{"formula": "decomposition of adsorbed CCHCHCO to adsorbed CHCHC and adsorbed CO on the Ru(101̄1) surface", "xc": "harmonic transition-state theory on optB88-vdW//rev-vdW-DF2", "remark": "the same calculation in rev-vdW-DF2 missed its lab check on barriers", "log10(k1/s⁻¹), forward step, T = 200 °C": 5.6, "log10(k1/s⁻¹), forward step, T = 300 °C": 7.1, "log10(k1/s⁻¹), forward step, T = 400 °C": 8.2, "log10 of the reverse rate constant in s⁻¹ at 300 °C, per site at unit coverages": 1.8}
{"formula": "CHCCHCHCHO* + O* → CHCCHCHCO* + OH* step on the (110) surface of Mo", "xc": "harmonic transition-state theory on optB88-vdW//rev-vdW-DF2", "remark": "the same calculation in rev-vdW-DF2 missed its lab check on barriers", "log10 of the forward rate constant in s⁻¹ at 200 °C, per site at unit coverages": -1.5, "log10 of the forward rate constant in s⁻¹ at 300 °C, per site at unit coverages": 1.1, "log10 of the forward rate constant in s⁻¹ at 400 °C, per site at unit coverages": 2.9, "log10 of the reverse rate constant in s⁻¹ at 300 °C, per site at unit coverages": 5.3}
{"formula": "reaction IrCp(CO)2* → Ir(cyclo[CCHCHCHCH])(CO)2* + H* on Ir(211)", "xc": "harmonic transition-state theory on RPBE//rev-vdW-DF2", "remark": "a pose with a barely broken bond is lower; it probably has a faster way to split", "log10(k1/s⁻¹), forward step, T = 200 °C": 8.4, "log10(k1/s⁻¹), forward step, T = 300 °C": 9.4, "log10(k1/s⁻¹), forward step, T = 400 °C": 10.2}
{"formula": "reaction cyclo[CH(SiH2)CHCHCHCH]* → cyclo[CH(SiH)CHCHCHCH]* + H* on Si-terminated C49-TiSi2(021) (axes a < c < b)", "xc": "harmonic transition-state theory on r2SCAN+rVV10//rev-vdW-DF2", "remark": "the same calculation in rev-vdW-DF2 missed its lab check on barriers; the saddle has no imaginary mode on a rigid slab; the surface itself rearranges; the barrier may be too low, as DFT didn't follow the whole path", "log10(k1/s⁻¹), forward step, T = 200 °C": 9.1, "log10(k1/s⁻¹), forward step, T = 300 °C": 9.8, "log10(k1/s⁻¹), forward step, T = 400 °C": 10.3, "log10 of the reverse rate constant in s⁻¹ at 300 °C, per site at unit coverages": 3.9}
{"formula": "reaction Rh(acac)(cod)* + H* → Rh(cod)* + Hacac* on Rh(111) precovered with 10.2 H per nm²", "case": "1.57 nm² cell, Hacac: acetylacetone (enol), acac: acetylacetonate, cod: 1,5-cyclooctadiene", "xc": "harmonic transition-state theory on rev-vdW-DF2", "remark": "this method missed its lab check on clean surfaces' barriers; the barrier may be too low, as DFT didn't follow the whole path; DFT didn't follow the whole path; may be too fast, as any rise to the separated fragments isn't counted", "log10 of the forward rate constant in s⁻¹ at 200 °C, per site at unit coverages": 1.5, "log10 of the forward rate constant in s⁻¹ at 300 °C, per site at unit coverages": 3.8, "log10 of the forward rate constant in s⁻¹ at 400 °C, per site at unit coverages": 5.4}
{"formula": "WOCl₄* + SiH₃* → WOCl₃* + SiH₃Cl* on W(110)", "xc": "harmonic transition-state theory on optB88-vdW//rev-vdW-DF2", "remark": "the same calculation in rev-vdW-DF2 missed its lab check on barriers", "log10 of the forward rate constant in s⁻¹ at 200 °C, per site at unit coverages": 5.4, "log10 of the forward rate constant in s⁻¹ at 300 °C, per site at unit coverages": 6.7, "log10 of the forward rate constant in s⁻¹ at 400 °C, per site at unit coverages": 7.6, "log10 of the reverse rate constant in s⁻¹ at 300 °C, per site at unit coverages": 2.8}
{"formula": "bond scission of adsorbed NH₂NH that gives NH₂N* and H* on nickel (111)", "xc": "harmonic transition-state theory on rev-vdW-DF2", "remark": "this method missed its lab check on barriers", "log10(k1/s⁻¹), forward step, T = 200 °C": 3.9, "log10(k1/s⁻¹), forward step, T = 300 °C": 5.8, "log10(k1/s⁻¹), forward step, T = 400 °C": 7.1, "log10 of the reverse rate constant in s⁻¹ at 300 °C, per site at unit coverages": 1.7}
{"formula": "Ti(CH₃NCH₂)* dissociation to Ti* + CH₃NCH₂* over N/Ti-terminated TiN(100)", "xc": "harmonic transition-state theory on RPBE//rev-vdW-DF2", "log10(k1/s⁻¹), forward step, T = 200 °C": -8.1, "log10(k1/s⁻¹), forward step, T = 300 °C": -4.5, "log10(k1/s⁻¹), forward step, T = 400 °C": -1.9, "log10 of the reverse rate constant in s⁻¹ at 300 °C, per site at unit coverages": 9.0}